formula & space group & functional & result \\
\hline
barium bismuth plutonium oxide (Ba₃BiPu₂O₉) & P-3m1 & r2SCAN shifted to the HSE06 gap & refractive index for 589 nm light polarised normal to the c axis 2.45; refractive index at 589 nm for light polarized along c 2.44 \\
CeHg₃Se₂F₆ & C2/m & r2SCAN+rVV10 shifted to the HSE06 gap & refractive index at 589 nm for light polarized along c 2.17; index of refraction for 589 nm light polarized perpendicular to the bc-plane 2.41; refractive index along the b axis at 589 nm 2.48 \\
C₅H₆NO₇V₃ & P2₁ & r2SCAN+rVV10 shifted to the HSE06 gap & n (λ = 589 nm, E nearly ⊥ bc) 1.91; refractive index along the b axis at 589 nm 1.98; refractive index n for 589 nm light polarised at 8° to the c axis 2.01 \\
yttrium copper molybdenum oxide (YCuMo₂O₈) & P1 & r2SCAN shifted to the HSE06 gap & refractive index n for 589 nm light polarised at 6° to the c axis 2.33; refractive index at 589 nm in a direction 55° from the a axis 3.09; refractive index at 589 nm in a direction 35° from the a axis 3.33 \\
BaAsSe₃ & P2₁/c & r2SCAN+rVV10 shifted to the HSE06 gap & refractive index along the b axis at 589 nm 2.86; refractive index at 589 nm in a direction 16° from the a axis 2.88; refractive index n for 589 nm light polarised at 50° to the c axis 2.94 \\
RbCrGeSe3 & P21/m & r2SCAN+rVV10 shifted to the HSE06 gap & refractive index n for 589 nm light polarised at 17° to the c axis 2.83; refractive index at 589 nm in a direction 39° from the a axis 3.17; refractive index along the b axis at 589 nm 4.17 \\
rubidium ytterbium iodide (Rb₂YbI₄) & I4/mmm & r2SCAN shifted to the HSE06 gap+SOC & refractive index for 589 nm light polarised normal to the c axis 1.83; refractive index at 589 nm for light polarized along c 1.76 \\
CsTl2HCl4 & Fmm2 & r2SCAN shifted to the HSE06 gap+SOC & refractive index n_a at 589 nm 2.19; refractive index along the b axis at 589 nm 1.90; refractive index at 589 nm for light polarized along c 2.02 \\
CsK₂TeF & P4/mmm & r2SCAN+rVV10 shifted to the HSE06 gap & refractive index for 589 nm light polarised normal to the c axis 2.03; refractive index at 589 nm for light polarized along c 2.06 \\
rubidium mercury indium sulfide (RbHg₂InS₄) & I222 & r2SCAN+rVV10 shifted to the HSE06 gap & refractive index n_a at 589 nm 2.61; refractive index along the b axis at 589 nm 2.46; refractive index at 589 nm for light polarized along c 2.17 \\
Fr3As2Br9 & P-3m1 & r2SCAN+rVV10 shifted to the HSE06 gap & refractive index for 589 nm light polarised normal to the c axis 2.45; refractive index at 589 nm for light polarized along c 2.47 \\
lutetium gold sulfide (LuAuS₂) & P6₃/mmc & r2SCAN+rVV10 shifted to the HSE06 gap & refractive index for 589 nm light polarised normal to the c axis 2.43; refractive index at 589 nm for light polarized along c 2.78 \\
Pb3MgCl8 & R-3m & r2SCAN shifted to the HSE06 gap+SOC & refractive index for 589 nm light polarised normal to the c axis 2.12; refractive index at 589 nm for light polarized along c 1.98 \\
lanthanum cobalt titanium oxide (La₂CoTi₃O₁₀) & I-4m2 & r2SCAN+U shifted to the HSE06 gap & refractive index for 589 nm light polarised normal to the c axis 2.27; refractive index at 589 nm for light polarized along c 2.29 \\
zinc titanium nitride (ZnTiN₂) & Pna2₁ & r2SCAN shifted to the HSE06 gap & refractive index n_a at 589 nm 2.70; refractive index along the b axis at 589 nm 2.67; refractive index at 589 nm for light polarized along c 2.74 \\
Fr2In4O7 & P-31m & r2SCAN shifted to the HSE06 gap & refractive index for 589 nm light polarised normal to the c axis 2.10; refractive index at 589 nm for light polarized along c 2.07 \\
thallium tantalum chloride (TlTaCl₆) & C2/c & r2SCAN+rVV10 shifted to the HSE06 gap & refractive index along the b axis at 589 nm 2.17; refractive index n for 589 nm light polarised at 24° to the c axis 2.20; refractive index at 589 nm in a direction 13° from the a axis 2.22 \\
ReH₆Cl₁₂ & P-1 & r2SCAN+rVV10 shifted to the HSE06 gap & refractive index at 589 nm in a direction 12° from the a axis 2.08; real part of the refractive index at 589 nm with the electric field 17° off the b axis 2.32; refractive index approximately perpendicular to (001) at a wavelength of 589 nm 2.47 \\
potassium vanadium bromide (K₂VBr₅) & C2 & r2SCAN+U+rVV10 shifted to the HSE06 gap & index of refraction for 589 nm light polarized perpendicular to the bc-plane 1.74; refractive index along the b axis at 589 nm 1.78; refractive index at 589 nm for light polarized along c 1.78 \\
Na₂DyMoO₄(PO₄) & Ibca & r2SCAN shifted to the HSE06 gap & refractive index n_a at 589 nm 1.74; refractive index along the b axis at 589 nm 1.79; refractive index at 589 nm for light polarized along c 1.76 \\
Ba₃BeON₂ & P4/mmm & r2SCAN shifted to the HSE06 gap & refractive index for 589 nm light polarised normal to the c axis 2.27; refractive index at 589 nm for light polarized along c 2.45 \\
KAg3Se2 & C2/m & r2SCAN shifted to the HSE06 gap & n (λ = 589 nm, E nearly ⊥ bc) 2.77; refractive index along the b axis at 589 nm 2.86; refractive index n for 589 nm light polarised at 9° to the c axis 3.08 \\
TlPbPS₄ & Pnma & r2SCAN+rVV10 shifted to the HSE06 gap & refractive index n_a at 589 nm 2.82; refractive index along the b axis at 589 nm 2.82; refractive index at 589 nm for light polarized along c 2.86 \\
Ba2TeO5 & C2 & r2SCAN shifted to the HSE06 gap & refractive index along the b axis at 589 nm 1.72; refractive index at 589 nm in a direction 11° from the a axis 1.77; refractive index n for 589 nm light polarised at 22° to the c axis 1.79 \\
NiAsO₂ & P1 & r2SCAN+U shifted to the HSE06 gap & real part of the refractive index at 589 nm with the electric field 36° off the b axis 2.31; refractive index n for 589 nm light polarised at 16° to the c axis 2.86; refractive index at 589 nm in a direction 6° from the a axis 4.45 \\
BaPtO2 & Cmcm & r2SCAN shifted to the HSE06 gap & refractive index n_a at 589 nm 2.27; refractive index along the b axis at 589 nm 2.22; refractive index at 589 nm for light polarized along c 2.95 \\
Na₃PaGe₂S₆ & C2/m & r2SCAN shifted to the HSE06 gap & index of refraction at 589 nm for light polarized perpendicular to the ab-plane 2.51; refractive index along the b axis at 589 nm 2.98; refractive index n_a at 589 nm 2.99 \\
SrGaO(BO3) & Pccn & r2SCAN shifted to the HSE06 gap & refractive index n_a at 589 nm 1.65; refractive index along the b axis at 589 nm 1.62; refractive index at 589 nm for light polarized along c 1.66 \\
PtGe₃P₂ & P1 & r2SCAN shifted to the HSE06 gap & refractive index n for 589 nm light polarised at 33° to the c axis 4.32; refractive index at 589 nm in a direction 22° from the a axis 4.83; real part of the refractive index at 589 nm with the electric field 20° off the b axis 5.27 \\
Cr₂O₂ClF & Pmm2 & r2SCAN+U+rVV10 shifted to the HSE06 gap & refractive index n_a at 589 nm 2.09; refractive index along the b axis at 589 nm 2.08; refractive index at 589 nm for light polarized along c 1.97 \\
AgSiF5 & C2/c & r2SCAN shifted to the HSE06 gap & index of refraction for 589 nm light polarized perpendicular to the bc-plane 1.46; refractive index along the b axis at 589 nm 1.46; refractive index at 589 nm for light polarized along c 1.47 \\
MnSiN₂ & Pna2₁ & r2SCAN shifted to the HSE06 gap & refractive index n_a at 589 nm 2.29; refractive index along the b axis at 589 nm 2.27; refractive index at 589 nm for light polarized along c 2.29 \\